compound & space group & case & theory & remark & result \\
\hline
ScCuZnAl & F-43m & neutral antisite Sc on the Zn sublattice, 32-atom cell, from the pure elements & DFT-LDA & doubtful: it includes the strain energy of another functional's geometry & formation energy 1.1 eV \\
Ru5RhPt2(11-20) surface & P3m1 & 5.4 Å film & r2SCAN meta-GGA & - & nearest-neighbor distance averaged over all atoms 2.526 Å; slab thickness between the outermost nuclei 4.064 Å; minimum nearest-neighbour distance 2.430 Å \\
La2SbSe & R-3m & - & SevenNet-0 (machine-learned potential) & - & V/N 32 Å3/atom \\
Sr2TeBr2(11-20) surface & P-3m1 & 9.5 Å film & r2SCAN meta-GGA & - & specific surface energy 0.4 J m⁻² \\
Sn4SeS4 & I4/m & - & r2SCAN meta-GGA & - & calculated band-gap energy 0.0 eV \\
AgInGeO4 & I-4 & - & SOGGA & - & calculated smallest direct gap 0.779 eV \\
ZrRhGa(10-10) surface & P-62m & 18.7 Å film & HSE12s & - & calculated band-gap energy 0.0 eV \\
Ag2AuIn(11-20) surface & P3m1 & 7.5 Å film & r2SCAN meta-GGA & doubtful & density of electronic states g(E) within roughly 0.2 eV on either side of the Fermi level 0.255 states/eV per atom \\